DFT results

Cu2CdSiSe3S [No. 8] | r²SCAN | pressure coefficient of the highest-frequency mode 8.4 cm-1/GPa | mode Grüneisen parameter of the highest-frequency phonon 1.28 | minimum of −∂ln ωi/∂ln V over modes with ωi ≥ 50 cm-1 -2.1 | B0 70 GPa